DFT results

1. MgNi4O8Zn (I-4, No. 82): rSCAN (remark: doubtful: the cell and its end members may not have kept one structure) mixing energy relative to MgNi2O4 and ZnNi2O4 in the I41/a structure -5.707 meV per atom